Compound & Symmetry & Theory & Result \\
\hline
C21H34O4SSi & P1 & r2SCAN+rVV10 & cell volume per atom 8.6 A^3/atom \\
orthorhombic Na$_{2}$HgPb & Cmcm & r2SCAN meta-GGA & absorption cross section per unit volume of a small sphere in water from 400 to 700 nm 18 μm²/μm³; absorption cross section per unit volume of a small sphere in water from 700 to 1350 nm 3.5 μm²/μm³ \\
orthorhombic Ba$_{4}$SrS$_{5}$ & Immm & HSE06 hybrid DFT & calculated E$_{g}$ 3.15 eV \\
orthorhombic CaNiOs$_{2}$O$_{8}$ & Cmmm & r2SCAN+U & cell volume per atom 11.6 A^3/atom \\
C14 MgCo2 & P63/mmc & r2SCAN meta-GGA & Co 3d projected DOS at the Fermi level (states/eV per Co atom) 0.92 \\
ZrNb3Ir6 & P21/m & r2SCAN meta-GGA & average atomic basin volume of zirconium from Bader analysis 11.7 Å³; average atomic basin volume of niobium from Bader analysis 12.3 Å³; average atomic basin volume of iridium from Bader analysis 18.2 Å³ \\
orthorhombic Ca$_{2}$Pd$_{2}$Pt & Immm & r2SCAN meta-GGA & reflectance at 450 nm 50 %; reflectance at 550 nm 44 %; reflectance at 633 nm 44 %; reflectance at 650 nm 45 % \\
cubic CaYIrPd & F$\bar{4}$3m & r2SCAN meta-GGA & compression modulus 98 GPa \\
Na5CuO4 & P4/nmm & r2SCAN meta-GGA & CBM effective mass 0.86 m_e \\
monoclinic KAgCu$_{2}$Te$_{2}$ & C2/m & r2SCAN+rVV10 & 3p orbital population per K atom (occupied states) 6.0; occupied K 3p band center relative to the valence band maximum -15.07 eV; 4d orbital population per Ag atom (occupied states) 9.9; occupied Ag 4d band center relative to the valence band maximum -4.98 eV; 3d orbital population per Cu atom (occupied states) 9.8; occupied Cu 3d band center relative to the valence band maximum -2.82 eV \\
triclinic TlRuBrCl$_{6}$ & P1 & r2SCAN+rVV10 & average atomic basin volume of thallium from Bader analysis 31.3 Å³; average atomic basin volume of ruthenium from Bader analysis 12.4 Å³; average atomic basin volume of bromine from Bader analysis 29.8 Å³; average atomic basin volume of chlorine from Bader analysis 29.1 Å³ \\
UFe4Al8 & No. 139 & r2SCAN meta-GGA & avg. Bader charge (U) 1.16 e; avg. Bader charge (Fe) -1.69 e; avg. Bader charge (Al) 0.70 e \\